Simulation summary

* trigonal Rb₂GeF₆: r²SCAN Pugh's ratio B/G 1.96, longitudinal sound velocity v_L 3.47 km s⁻¹, transverse elastic wave velocity v_t 1.91 km s⁻¹, average acoustic velocity 2.13 km s⁻¹, characteristic Debye temperature Θ 253 K, lower limit of lattice thermal conductivity 0.65 W/mK
* CaY₂Ge₂ [P4/mbm]: r²SCAN (remark: metallic, and in good metals electrons carry most of the heat) Pugh's ratio B/G 1.35, longitudinal sound velocity v_L 5.24 km s⁻¹, transverse elastic wave velocity v_t 3.20 km s⁻¹, average acoustic velocity 3.54 km s⁻¹, characteristic Debye temperature Θ 362 K, lower limit of lattice thermal conductivity 0.76 W/mK
* Cs₂RhAgH₆ [P3̄m1]: r²SCAN Pugh's ratio B/G 2.29, longitudinal sound velocity v_L 2.73 km s⁻¹, transverse elastic wave velocity v_t 1.44 km s⁻¹, average acoustic velocity 1.61 km s⁻¹, characteristic Debye temperature Θ 182 K, lower limit of lattice thermal conductivity 0.45 W/mK
* YPt₂Zn₂ [I4/mmm]: r²SCAN (remark: metallic, and in good metals electrons carry most of the heat) Pugh's ratio B/G 4.22, longitudinal sound velocity v_L 3.87 km s⁻¹, transverse elastic wave velocity v_t 1.64 km s⁻¹, average acoustic velocity 1.86 km s⁻¹, characteristic Debye temperature Θ 211 K, lower limit of lattice thermal conductivity 0.58 W/mK
* Ru2HfAl [P4/mmm]: r²SCAN (remark: metallic, and in good metals electrons carry most of the heat) Pugh's ratio B/G 2.16, longitudinal sound velocity v_L 5.53 km s⁻¹, transverse elastic wave velocity v_t 2.96 km s⁻¹, average acoustic velocity 3.30 km s⁻¹, characteristic Debye temperature Θ 398 K, lower limit of lattice thermal conductivity 1.0 W/mK
* LaNiSi₃ [I4mm]: r²SCAN (remark: metallic, and in good metals electrons carry most of the heat) Pugh's ratio B/G 1.57, longitudinal sound velocity v_L 6.19 km s⁻¹, transverse elastic wave velocity v_t 3.63 km s⁻¹, average acoustic velocity 4.03 km s⁻¹, characteristic Debye temperature Θ 467 K, lower limit of lattice thermal conductivity 1.1 W/mK
* CuAu₂AlTe₄ [I4̄2m]: r2SCAN+rVV10 (remark: metallic, and in good metals electrons carry most of the heat) Pugh's ratio B/G 4.70, longitudinal sound velocity v_L 3.30 km s⁻¹, transverse elastic wave velocity v_t 1.34 km s⁻¹, average acoustic velocity 1.52 km s⁻¹, characteristic Debye temperature Θ 149 K, lower limit of lattice thermal conductivity 0.36 W/mK
* YAu₂GaAl [P4/nmm]: r²SCAN (remark: metallic, and in good metals electrons carry most of the heat) Pugh's ratio B/G 3.29, longitudinal sound velocity v_L 4.01 km s⁻¹, transverse elastic wave velocity v_t 1.87 km s⁻¹, average acoustic velocity 2.10 km s⁻¹, characteristic Debye temperature Θ 232 K, lower limit of lattice thermal conductivity 0.59 W/mK
* Ti₄GaSi₇ [I4̄m2]: r²SCAN (remark: metallic, and in good metals electrons carry most of the heat) Pugh's ratio B/G 1.18, longitudinal sound velocity v_L 8.10 km s⁻¹, transverse elastic wave velocity v_t 5.11 km s⁻¹, average acoustic velocity 5.62 km s⁻¹, characteristic Debye temperature Θ 689 K, lower limit of lattice thermal conductivity 1.7 W/mK
* RhSnS [P21/c]: r²SCAN Pugh's ratio B/G 1.71, longitudinal sound velocity v_L 5.46 km s⁻¹, transverse elastic wave velocity v_t 3.13 km s⁻¹, average acoustic velocity 3.48 km s⁻¹, characteristic Debye temperature Θ 390 K, lower limit of lattice thermal conductivity 0.92 W/mK
* SrLaGe₂ [Pmc2₁]: r²SCAN (remark: metallic, and in good metals electrons carry most of the heat) Pugh's ratio B/G 1.43, longitudinal sound velocity v_L 4.27 km s⁻¹, transverse elastic wave velocity v_t 2.57 km s⁻¹, average acoustic velocity 2.84 km s⁻¹, characteristic Debye temperature Θ 280 K, lower limit of lattice thermal conductivity 0.57 W/mK
* CaHfO₃ [R3̄]: r²SCAN Pugh's ratio B/G 2.17, longitudinal sound velocity v_L 5.91 km s⁻¹, transverse elastic wave velocity v_t 3.16 km s⁻¹, average acoustic velocity 3.53 km s⁻¹, characteristic Debye temperature Θ 441 K, lower limit of lattice thermal conductivity 1.2 W/mK